DFT results

r2SCAN on HSE06 geometries predicts that the vacancy–vacancy complex (V_O–V_O) in baddeleyite (ZrO₂) (charge +1, spin 1/2, on the O site with 4 Zr at a mean 2.21 Å and the O site with 3 Zr at a mean 2.09 Å, about C1 symmetry, nucleus: Zr with 7 O at 2.05 to 2.28 Å, 6.3 Å from the atom with the most spin) (remark: hardly checked against measurements for such a metal; the orbital term is left out, and may be large; the isotropic part lacks core polarization; in a test radical the isotropic part was over 25% off the all-electron value) has an anisotropic component (A∥ − A_iso)/2 of the ⁹¹Zr hyperfine tensor of -0.53 MHz.
r2SCAN on HSE06 geometries predicts that the vacancy–F complex (V_O–F_O) in ZrHfO₄ in #7 (polar orthorhombic phase, Hf and Zr in alternate (001) planes, charge 0, spin 1/2, on the O site with 2 Hf and 1 Zr at a mean 2.11 Å and the O site with 2 Hf and 2 Zr at a mean 2.19 Å, about C1 symmetry, nucleus: Zr with 7 O at 2.03 to 2.30 Å, 3.56 Å from the atom with the most spin) (remark: hardly checked against measurements for such a metal; the orbital term is left out, and may be large; the isotropic part lacks core polarization; in a test radical the isotropic part was over 25% off the all-electron value) has an anisotropic component (A∥ − A_iso)/2 of the ⁹¹Zr hyperfine tensor of -0.47 MHz.